{"formula": "(HfO₂)₀.₈₅₇(Lu₂O₃)₀.₁₄₃ glass", "xc": "r²SCAN+rVV10", "remark": "a learned potential made the glass", "specific heat capacity in the harmonic approximation at 500 K [J g⁻¹ K⁻¹]": 0.311, "specific heat capacity in the harmonic approximation at 600 K [J g⁻¹ K⁻¹]": 0.320}
{"formula": "glassy Co₆₂Zr₁₇Fe₁₄Ni₇ (at.%)", "xc": "r2SCAN meta-GGA", "remark": "a learned potential made the glass", "specific heat capacity in the harmonic approximation at 100 K [J g⁻¹ K⁻¹]": 0.231, "specific heat capacity in the harmonic approximation at 150 K [J g⁻¹ K⁻¹]": 0.301, "specific heat capacity in the harmonic approximation at 200 K [J g⁻¹ K⁻¹]": 0.335, "specific heat capacity in the harmonic approximation at 250 K [J g⁻¹ K⁻¹]": 0.353, "specific heat capacity in the harmonic approximation at 300 K [J g⁻¹ K⁻¹]": 0.364, "specific heat capacity in the harmonic approximation at 400 K [J g⁻¹ K⁻¹]": 0.375}
{"formula": "(Nb₂O₅)₀.₅₄₅(Ta₂O₅)₀.₁₀₇(ZnO)₀.₁₃₂(TeO₂)₀.₂₁₅ glass", "xc": "r²SCAN+rVV10", "remark": "a learned potential made the glass", "specific heat capacity in the harmonic approximation at 500 K [J g⁻¹ K⁻¹]": 0.508, "specific heat capacity in the harmonic approximation at 600 K [J g⁻¹ K⁻¹]": 0.526}
{"formula": "(TiO₂)₀.₄₄₄(GeO₂)₀.₃₈₆(Ta₂O₅)₀.₁₇ glass", "xc": "r²SCAN+rVV10", "remark": "a learned potential made the glass", "specific heat capacity in the harmonic approximation at 500 K [J g⁻¹ K⁻¹]": 0.527, "specific heat capacity in the harmonic approximation at 600 K [J g⁻¹ K⁻¹]": 0.548}